Simulation summary

diamond cubic Si [Fd-3m], S on Si's site next to Zn on Si's site, charge +1, spin 1/2, about Cs symmetry, nucleus: Zn with 3 Si at 2.34 to 2.41 Å and 1 S at 2.59 Å, part of the defect, 2.41 Å from the atom with the most spin | HSE (remark: probably depends on the cell's size) | net spin on the atom (in its Voronoi cell): 0.117 electrons | net s spin on the atom (in its PAW sphere): -0.003 electrons | net p spin on the atom (in its PAW sphere): 0.058 electrons | net d spin on the atom (in its PAW sphere): 0.008 electrons
amorphous Ga-Zn oxide (Ga:Zn = 1:2), Zn atom (bonded to 5 O; 3.77 Å from the defect) at interstitial H (charge -1; as H on metal; nearest metals Zn at 1.6 Å, Zn at 1.7 Å, Zn at 2.0 Å, Zn at 2.7 Å and Zn at 3.4 Å) | HSE06 on r2SCAN geometries (remark: such values missed their lab check; a learned potential made the glass; usually not the lowest form at this charge) | quadrupole coupling C_Q of ⁶⁷Zn: 7.3 MHz
adsorbate-free Pd(111), C atom (bonded to H, 2 C and Ru, and to Pd of the surface) of intact adsorbed Ru(EtCp)2, surface concentration Γ = 0.95 nm⁻² | RPBE ΔSCF on r2SCAN+rVV10 geometries (remark: its lab check passed, but had no case like this; partly dissociated, with a bond stretched by over 18%) | core-level C 1s binding energy (from the Fermi level, calibrated to one measured line): 284.34 eV
the gas-phase protolysis RuOF4 + (CH3)2NNH2 → RuO(CH3N(CH3)NH)F3 + HF | PBE0-D3(BJ)//ωB97X-D3(BJ) (remark: the same calculation in ωB97M-V missed its lab check on activation energies) | activation enthalpy at 298 K (from separated reactants, singlet path): -91.8 kJ/mol
adsorbate-free Cu(100), surface Cu atom (bonded to 8 Cu, and to N of the adsorbate; 0.2 Å above the adsorbate-free surface's top heavy atom; one of 2 alike) beside intact adsorbed SiMe2(NMe2)2, surface concentration Γ = 0.99 nm⁻² | r2SCAN+rVV10 | shortest bond length Cu-Cu: 2.55 Å | longest bond length Cu-Cu: 2.59 Å | bond length Cu-N (to the adsorbate): 2.25 Å
wurtzite GaN, As-Mn pair (As_N–Mn_Ga), charge -1, spin 5/2, about C3v symmetry, nucleus: Ga with 4 N at 1.96 to 1.98 Å, 5.66 Å from the atom with the most spin | HSE | quadrupole coupling eQVzz/h of ⁶⁹Ga: 9.61 MHz | field-gradient asymmetry η: 0.00 | net spin on the atom (in its Voronoi cell): 0.005 electrons | net d spin on the atom (in its PAW sphere): 0.001 electrons
AlN(10-10), with one NH2 on each top Al and one H on each top N, C atom (in C9H24HfN3; bonded to 3 H and N; one of 3 alike) of the adsorbed product of the step N-H* + Hf(NEtMe)4 → N-Hf(NEtMe)3* + HNEtMe, coverage 1.08 per nm² | PBEsol ΔSCF on r2SCAN+rVV10 geometries (remark: not checked against measurements; the product may have lower forms) | core-level C 1s binding-energy shift (relative to C bonded to 3 H and N in gaseous Hf(NEtMe)4, a mean over 4 such atoms): -1.57 eV
Ge4Se3S [P-1], I on S's site, an ordered alloy | DD-RSH-CAM + a hydrogenic model with r2SCAN's band mass (remark: this method missed its lab check) | transition level above valence band (+1/0): 1.40 eV | transition level below conduction band (+1/0): 0.01 eV
a single Zn adatom on Ge(100)-(2×1), with one H on each dimer atom | transition-state theory on rev-vdW-DF2 with r2SCAN+rVV10's prefactor (remark: the same calculation in r2SCAN+rVV10 missed its lab check on barriers) | rate per path of hopping in the second easiest direction (25 °C): 1e+11 s⁻¹ | rate per path of hopping in the second easiest direction (100 °C): 2.2e+11 s⁻¹
alpha-quartz SiO2 [P3221], B on Si's site next to S on O's site, charge 0, spin 1/2, about C1 symmetry | DD-PBE0 on HSE06 geometries | net spin on all the B atoms: 0.00 electrons | net spin on all the O atoms: 0.11 electrons | net spin on all the S atoms: 0.89 electrons | net spin on all the Si atoms: 0.01 electrons
reaction Ru(C6H6)(chd)* → Ru(cyclo[CCHCHCHCHCH])(chd)* + H* on Al-terminated RuAl(100) precovered with 22.3 Ru per nm², 1.61 nm² cell, chd: 1,3-cyclohexadiene | rev-vdW-DF2 (remark: this method missed its lab check on clean surfaces' barriers; the barrier may be far too high, as the path may not begin at the reactant's lowest pose; the program warned about an electronic state; the search may have missed a lower arrangement of the layer; a lower path, on which other bonds change too, may exist; the barrier may be too low, as DFT didn't follow the whole path) | energy of the transition state relative to the gas-phase reactant: -5.32 eV
BN [F-43m, cubic], Si-vacancy pair (Si_B–V_B), charge 0, spin 1, about Cs symmetry, nucleus: N with 3 B at 1.50 to 1.52 Å, 2.8 Å from the atom with the most spin, mean of 2 alike | HSE | principal ¹⁴N hyperfine value (smallest in size): 11.0 MHz | principal ¹⁴N hyperfine value (middle in size): 11.4 MHz | principal ¹⁴N hyperfine value (largest in size): 48.1 MHz | core-polarization part of the isotropic ¹⁴N hyperfine coupling: -12.2 MHz
hydrogenated amorphous silicon carbide (SiC:H) with 42% H (modelled as Si40C44H60), reaction Si-Si + CH3OH → Si-OCH3 + H-Si of one molecule with one Si-Si bond, at one 2.4 Å bond picked for a low transition state and for a low product, with the attacked Si bonded to 3 C and 1 Si, and the leaving Si to 3 C and 1 Si at angles of 96°, 101° and 118° to the bond | transition-state theory on r2SCAN+rVV10 (remark: not checked against measurements; the glass is a bond-switching model; no tunnelling or back reaction) | log10 of the prefactor in s⁻¹ (including the zero-point term, 25 °C): 14.6 | log10 of the rate constant in s⁻¹ (once the molecule is beside the bond, 400 °C): 0.6 | log10 of the rate per bond in s⁻¹ (in equilibrium with the gas at 1 bar, 400 °C): -4.1 | log10 of the prefactor in s⁻¹ (including the zero-point term, 400 °C): 13.2 | log10 of the rate constant in s⁻¹ (once the molecule is beside the bond, 900 °C): 5.5 | log10 of the rate per bond in s⁻¹ (in equilibrium with the gas at 1 bar, 900 °C): -0.2
beta-Ga2O3 [C2/m, monoclinic], S-vacancy pair (S_O–V_Ga), 4 O around the Ga site (mean 1.84 Å) and 3 Ga around the O site (mean 1.91 Å), M = 1 μ_B for charge -2, 0 μ_B for charge -3 | DD-r2SCAN (remark: one charge is never the lowest (negative U); such values missed their lab check) | relaxation energy (charge -2, from the geometry of charge -3): 1.03 eV | Huang Rhys factor (charge -2, from the geometry of charge -3): 26 | effective phonon energy (charge -2, along the -2/-3 configuration coordinate): 33 meV | relaxation energy (charge -3, from the geometry of charge -2): 1.03 eV | Huang Rhys factor (charge -3, from the geometry of charge -2): 26 | effective phonon energy (charge -3, along the -2/-3 configuration coordinate): 33 meV
HfSiO4 [I41/amd], N on O's site next to Si on Hf's site, charge 0, Cs symmetry, local vibrational mode: the 2nd highest of 3, mostly of atoms other than the defect's Si and N, in a phonon gap | PBEsol at r2SCAN's lattice (remark: its lab check passed, but had no case like this; may depend on the cell's size and k-points) | harmonic wavenumber: 788 cm-1
hydroxylated α-Al2O3(0001), with 15.3 bridging OH per nm², band of the Hf-O stretch of O bonded to two Al and Hf (mixed with the Al-O stretch of O bonded to two Al and Hf; one mode per cell) at the reacting site before the step O-H* + O-HfCl3* → (O)2HfCl2* + HCl (earlier: HfCl4 binds at O-H and loses Cl as HCl), 1.4 nm² cell | rev-vdW-DF2 | mean length of the stretching bonds: 1.990 Å